Computed values

Q: What does DFT-r2SCAN give for D019 MoRh3 (P63/mmc)?
A: The spin polarisation of the current, negative for the minority spin is 0.00 %, the lowest plasma frequency of any direction is 4.78 eV, the highest plasma frequency of any direction is 4.84 eV, the resistivity times mean free path is 9.2 10⁻¹⁶ Ω m², the resistivity times mean free path, along the best axis is 8.2 10⁻¹⁶ Ω m² and the resistivity times mean free path, along the worst axis is 9.7 10⁻¹⁶ Ω m².

Task: estimate the DFT-r2SCAN result for orthorhombic Sc5Co2In4 (Pbam).
Answer: mean ε2 of the transitions between bands from 800 to 2500 nm 29.9, mean absorption of a small sphere in water from 700 to 1350 nm 5.7 μm² per μm³ and mean absorption of a small sphere in water from 400 to 700 nm 14.2 μm² per μm³

Q: What does DFT-r2SCAN give for chalcopyrite MgSnAs2 (I-42d)?
A: The lattice thermal conductivity along a at 300 K by the Boltzmann equation in r2SCAN is 13.70 W/(m K), the lattice thermal conductivity along b at 300 K by the Boltzmann equation in r2SCAN is 13.70 W/(m K), the lattice thermal conductivity along c at 300 K by the Boltzmann equation in r2SCAN is 14.47 W/(m K), the free path beyond which half of the heat is carried at 300 K by the Boltzmann equation in r2SCAN is 295.0 nm, the mean lattice thermal conductivity with one isotope of each element at 300 K by the Boltzmann equation in r2SCAN is 14.24 W/(m K) and the share of the heat-carrying phonons' scattering that is by four-phonon collisions at 300 K by the Boltzmann equation in r2SCAN is 10.0 %.

Task: estimate the DFT-r2SCAN result for tetragonal SrGa2Te4 (I-4).
Answer: lattice thermal conductivity along a at 300 K by the Boltzmann equation in r2SCAN 0.88 W/(m K), lattice thermal conductivity along b at 300 K by the Boltzmann equation in r2SCAN 0.88 W/(m K), lattice thermal conductivity along c at 300 K by the Boltzmann equation in r2SCAN 0.43 W/(m K), free path beyond which half of the heat is carried at 300 K by the Boltzmann equation in r2SCAN 15.1 nm, mean lattice thermal conductivity with one isotope of each element at 300 K by the Boltzmann equation in r2SCAN 0.74 W/(m K) and share of the heat-carrying phonons' scattering that is by four-phonon collisions at 300 K by the Boltzmann equation in r2SCAN 16.6 %

Task: estimate the DFT-r2SCAN result for rhombohedral ordered Hf0.5Zr1.5C (R-3m).
Answer: energy of formation -0.75 eV per atom

Task: estimate the Meep, on r2SCAN result for tetragonal Sc2BiO (P4/nmm).
Answer: wire-grid extinction ratio at 193 nm 15.1 dB and wire-grid transmittance at 193 nm 27 %

Task: estimate the DFT-r2SCAN result for tetragonal ordered BeGe0.5Si0.5P2 (I-4).
Answer: bulk modulus 95 GPa

Q: What does r2SCAN+rVV10 give for orthorhombic ZnAlPS (Pmm2)?
A: The shear modulus is 43 GPa and the Young's modulus is 109 GPa.

Q: What does r2SCAN+rVV10 give for tetragonal Ta8W (I4/mmm)?
A: The net moment is 0.00 μB per atom.

Task: estimate the DFT-r2SCAN result for rhombohedral Ba8PdAu4 (R-3m).
Answer: density 5.68 g/cm³, energy above competing phases 21 meV/atom, cohesive energy 3.20 eV/atom and states at Fermi level 0.68 per eV per atom

Q: What does DFT-r2SCAN give for the (11-1) monoclinic Mg2BN2Br surface (C2/c)?
A: The surface energy is 0.64 J/m².

Task: estimate the r2SCAN+U result for the (100) cubic Ni4TiGeO8 surface (F-43m).
Answer: surface energy 1.60 J/m²